r2SCAN gives the (20-1) surface of Zn3Ga2Se6 (space group C2) a surface energy of 0.5 J/m².
PBEsol predicts that the (10-10) surface of TaGe2 (space group P6222) has a surface energy of 1.8 J/m².
an optimally tuned hybrid (PBE-based) predicts that Zn3BeTe4 (space group P-43m) has a tuned share of exact exchange at short range of 33.8 % and a spread of the Wannier function that it's tuned on of 3.48 Å².
HSE06 gives In2 Si1 Te1 (space group I-42d) a magnetic moment of 0.0 μB per atom.
the study of a defect (r²SCAN, along one configuration coordinate) gives Sn on the Sc site in O5 Sc2 Sr2 (space group C2/m) a width of the defect's emission band at half its height, at 300 K of 0.69 eV and a defect's Huang-Rhys factor of 22.9.
r²SCANh predicts that Al4 Cu4 O32 S7 Se1 (space group Cm) has a theoretical band gap with spin-orbit coupling of 3.43 eV, a density of 3.24 g/cm³ and an energy above competing phases of 81 meV/atom.
r²SCAN+rVV10 predicts that Cs2 Pd2 Sb1 (space group R-3m) has a volume of 41 Å³ per atom.
r2SCAN predicts that Fe4 Zn5 (310) (space group I4/mmm) has a surface energy of 1.7 J/m².
r2SCAN predicts that Gd4Ni2Si2Bi (space group Pnma) has a shear modulus of 41 GPa and a Young's modulus of 105 GPa.
r²SCAN+U predicts that Al1 Cu16 La15 O48 (space group R3) has a bulk modulus of 172 GPa.
r2SCAN predicts that C2 Nb2 Ti1 (10-1) (space group C2/c) (remark: on (10−1), with the saddle 0.97 eV below the gas) has a barrier to splitting gaseous H2O in r2SCAN of 0.00 eV.
r2SCAN gives Hg4SeS3 (space group P3121) a formation energy of -0.2 eV per atom.
the study of adsorption in HSE06+D4 (starting from r²SCAN's structures) gives N3 Sc4 (001) (space group C2/m) an adsorption energy of H by HSE06+D4 of -1.66 eV, an adsorption energy of CO by HSE06+D4 of -2.71 eV and an adsorption energy of H less that of CO by HSE06+D4 of 1.05 eV.
r2SCAN predicts that Al1 Ba1 H1 Si1 (space group P3m1) has a formation energy of -0.5 eV per atom.
r²SCAN+U+rVV10 predicts that Ni5 O8 (space group R-3m) has a volume of 10 Å³ per atom.
r2SCAN gives the neutral O vacancy in La2 O5 Sr2 (space group Cmcm) (at the O-rich extreme) a formation energy of 6.8 eV.